Computed values

[MS-B86bl] TiRu6P4 [P-6m2]: average DOS within approximately ±0.4 eV of the Fermi level = 0.384 states/eV per atom
[r2SCAN-L] In2GeSTe2 [Fmm2, no. 42]: average DOS within approximately ±0.4 eV of the Fermi level = 0.389 states/eV per atom
[DFT-PBEsol] Y3ScAg4 [Im-3m, no. 229]: average DOS within approximately ±0.4 eV of the Fermi level = 0.878 states/eV per atom, Voigt–Reuss–Hill shear modulus = 29.22 GPa, E_VRH = 77.99 GPa, maximum phonon frequency at Γ (simulation cell) = 164.9 cm⁻¹, energy relative to the composition-weighted average of YAg and ScAg in their Pm-3m forms = 16.37 meV/atom, Poisson's ratio from the Hill-averaged bulk and shear moduli = 0.335
[TM] ordered ZrPtSe3.5Te0.5 [P3m1, no. 156], +1.5% uniaxial strain parallel to [1-100]: average DOS within approximately ±0.4 eV of the Fermi level = 0.250 states/eV per atom
[DFT (LDA)] SrPtGe3 [Fmm2]: average DOS within approximately ±0.4 eV of the Fermi level = 0.310 states/eV per atom
[TM] TiRh2Ge2 [Fmmm, no. 69]: average DOS within approximately ±0.4 eV of the Fermi level = 0.644 states/eV per atom
[MS-PBEl] Pb3HgSn2Te6 [Amm2, no. 38]: average DOS within approximately ±0.4 eV of the Fermi level = 0.281 states/eV per atom
[DFT-r2SCAN] Au6TeO6 [R-3, no. 148]: average DOS within approximately ±0.4 eV of the Fermi level = 0.227 states/eV per atom
[DFT-HSE06] GdLaO2 [C2/m, no. 12]: average DOS within approximately ±0.4 eV of the Fermi level = 0.224 states/eV per atom, spin polarisation near the Fermi level = 10.35 %, largest on-site spin moment = 6.960 Bohr magnetons
[optB88-vdW] MgFe2O3 [C2/m], at 4.5 GPa (remark: not the ground state): average DOS within approximately ±0.4 eV of the Fermi level = 0.651 states/eV per atom, largest on-site spin moment = 3.385 Bohr magnetons
[DFT (LDA)] In3NPSb [Cm]: average DOS within approximately ±0.4 eV of the Fermi level = 0.185 states/eV per atom
[r2SCAN-L] ordered Cd0.75Hg0.25SnS [Cm, no. 8], +1% uniaxial strain parallel to [001]: average DOS within approximately ±0.4 eV of the Fermi level = 0.211 states/eV per atom
[DFT-HSE06] TaMn2S6 [C2/m, no. 12]: average DOS within approximately ±0.4 eV of the Fermi level = 0.250 states/eV per atom, spin polarisation near the Fermi level = 58.72 %, largest on-site spin moment = 3.526 Bohr magnetons
[r2SCAN+SOC] TiNb2Al9 [Fmmm, no. 69]: average DOS within approximately ±0.4 eV of the Fermi level = 0.266 states/eV per atom
[vdW-DF2] NbF4 [I4/mmm, no. 139]: average DOS within approximately ±0.4 eV of the Fermi level = 0.650 states/eV per atom
[DFT-r2SCAN] FePd3 [R-3m, no. 166]: average DOS within approximately ±0.4 eV of the Fermi level = 0.707 states/eV per atom, spin polarisation near the Fermi level = -46.66 %, largest on-site spin moment = 3.585 Bohr magnetons [expt.: FePd3 (Cu3Au type, Pm-3m): ordered moment = 2.7 μB (for Fe)]